Calculated properties

Crystal  Symmetry  System  Method  Result
Ba3Lu2O5Cl2  I4/mmm  -  optB86b-vdW  magnetization M 0.00 μB per atom
CsAgPoTe  P4/nmm  -  r2SCAN+rVV10  atomic volume 36.9 Å^3/atom
Na2(HSO4)2·H2O  P1  -  r2SCAN+rVV10  atomic volume 11.0 Å^3/atom
MnFeNi4Ga2  P4/mmm  -  r2SCAN  site magnetic moment (max.) 3.71 Bohr magnetons; saturation magnetization 1.06 T; abs(P(EF)) 51 %; energy by which FM order is favored over the best competing order 65 meV per magnetic atom
Na2CrMoS4  P3m1  -  r2SCANh  theoretical E_gap 1.63 eV
BaIn2Te4  P4/nbm  -  r2SCAN  atomic volume 38.7 Å^3/atom
PdPt2I6  P21/c  -  r2SCAN+rVV10  volumetric mass density 7.04 g cm⁻³; cohesive energy 3.00 eV atom⁻¹
CrTiO4  P2/c  -  PBE  magnetization M 0.33 μB per atom
AgAuBr4  C2/c  -  r2SCAN+rVV10  formation energy from the elements -0.25 eV atom⁻¹
Cs2Hf4O9  C2/m  -  r2SCANh  formation energy from the elements -3.33 eV atom⁻¹
ScTi4N5  I4/m  -  r2SCAN  formation energy from the elements -1.98 eV atom⁻¹
Li2TcI6  P-31m  double counting: following, kelvin: 600  PBEsol+DMFT at 600 K, paramagnetic  max. long-lived local moment mz (DMFT, PM phase) 2.8 Bohr magnetons; largest equal-time local moment ⟨m_z²⟩^(1/2) from dynamical mean-field theory (DMFT) 3.08 Bohr magnetons